First-principles data

YScN2 in No. 156 was studied in DFT (PBE), where its theoretical density equals 4.306 g cm⁻³, its average nearest-neighbor distance ⟨dNN⟩ equals 2.193 angstrom, its lattice constant a equals 3.867 angstrom, its c equals 4.820 angstrom and its average Y-site bond length (4 nearest neighbors) equals 2.268 angstrom.